DFT results

## PbIrHfLi (F-43m)
r2SCAN results
calculated bandgap: 1.12 eV

## SnIn (Pm-3m)
HSE06 results
calculated bandgap: 0.00 eV
experiment: SnIn (phase not stated): band gap = 0 eV (a metal, no gap)

## WNb2 (P-1)
HISS results
calculated bandgap: 0.00 eV

## MgYCu3Ag (R3m)
HSE06 results
calculated bandgap: 0.00 eV

## GeSi3 (I-42d), +3% uniaxial strain along [100], other dimensions held
LC-ωPBE results
calculated bandgap: 5.06 eV

## SnCdK2S4 (I-42m), biaxially strained by +1.5% in the (110) plane, cell otherwise fixed
SCAN0 results
calculated bandgap: 4.11 eV
experiment: unstrained SnCdK2S4 (monoclinic): band gap = 2.2 eV

## In2NaKI3Br (Pm)
PBEsol+SOC results
calculated bandgap: 2.14 eV

## Pt2CuIn (I4/mmm)
HSE12s results
calculated bandgap: 0.00 eV

## Sc2CuLiS4 (I-42m), cell parameters taken from LiCuSc2Se4
optB88-vdW results
calculated bandgap: 1.50 eV

## GaAgRhIr (F-43m), cell parameters taken from IrRhZnGa
PBEsol results
calculated bandgap: 0.00 eV

## Al4Ti2Sc (I4/mmm)
r²SCAN+rVV10 results
calculated bandgap: 0.00 eV

## CdGa4Bi4Se (R3m), on the lattice of CdGa4Sb4Se
HSE06 results
calculated bandgap: 0.00 eV

## SnTiSe2Te2 (C2/m), cell parameters taken from HfSnSe2Te2
HSE06 results
calculated bandgap: 0.00 eV

## GaInLa2 (P4/mmm)
rev-vdW-DF2 results
calculated bandgap: 0.00 eV

## Al2Au2SeS3 (C2)
r²SCAN+D4 results
calculated bandgap: 1.92 eV

## C54 titanium disilicide, -1% (010) biaxial strain
TASK results
calculated bandgap: 0.00 eV
experiment: unstrained TiSi2 (face-centred orthorhombic, Fddd): band gap = 0 eV (a metal, no gap)

## AlSc2N3 (Immm), pressure: 5 GPa
HSE06 results
calculated bandgap: 1.52 eV

## Ga5InCa4Si2 (Imm2)
HSE12s results
calculated bandgap: 0.00 eV

## barium aluminum niobate (Fm-3m)
r²SCAN+rVV10 results
calculated bandgap: 3.48 eV

## MoHfGe (Pnma), +4.5% (100) biaxial strain
HISS results
calculated bandgap: 0.00 eV

## Rh2TiY (P4/mmm)
HSE06 results
calculated bandgap: 0.00 eV

## Zn3Cd2Se4Te (R3m), cell parameters taken from Mg2Zn3Se4Te
HSE06 results
calculated bandgap: 0.83 eV

## GaBNAs (Amm2)
optB88-vdW results
calculated bandgap: 1.43 eV

## In3P2Bi (I-4m2)
PBE0 results
calculated bandgap: 0.26 eV